DFT results

formula; symmetry; method; remark; theoretical E_g (with SOC) [eV]
Mg14CrSb; P-6m2; r2SCAN; -; 0.00
Ca2Pt2In3; C2/m; r2SCAN; -; 0.00
Ta2PdSe2S4; C2/m; r2SCAN+rVV10; -; 0.00
ZnGaSn; F-43m; r2SCAN; -; 0.00
Cm2SeF4; R-3m; r2SCAN; -; 2.67
Rb4Tb3BiS8; R-3m; HSE06; 4f levels left out; 2.97
Ba3Ga2Sn2; Immm; r2SCAN; -; 0.00
Li4Y3BiS8; R-3m; HSE06; -; 2.47
Sn4AsSe7; Cm; r2SCAN+rVV10; -; 0.00
La2Pd4PtGe3; P-4m2; r2SCAN; -; 0.00
Y6Te5S; C2/m; HSE06; -; 0.00
Pd5PbSb; P4/mmm; r2SCAN; -; 0.00
Ca4AuAl; P21/m; r2SCAN; -; 0.00
AuGeBi; C2; HSE06; -; 0.00
TaVP; P-62m; r2SCAN; -; 0.00
Ni3PtO6; R3; r2SCAN+U; -; 0.00